We ran PBEsol ΔSCF on r²SCAN+rVV10 geometries on a C atom (in C2H5Ga; bonded to 2 H, C and Ga) of the adsorbed product of the step O-H* + O-GaEt2* → (O)2GaEt* + C2H6 (earlier: GaEt3 binds at O-H and loses Et as C2H6) on non-crystalline SiO2 carrying 4.1 OH per nm² of surface (adsorbed at an areal density of 0.69/nm²) (remark: its lab check passed, but had no case like this; one small patch, and a learned potential made the glass; the surface is metastable, as it has a lower form; the product may have lower forms) and found that its C 1s core-electron binding energy (CEBE) from the adsorbate-free substrate's vacuum level on a scale anchored to one measured line is 290.59 eV.